monoclinic HfO2 in P21/c, Ca on Hf's site next to Ca on Hf's site by r2SCAN -> metastable charge-state transition level (3−/4−) referenced to the VBM 0.96 eV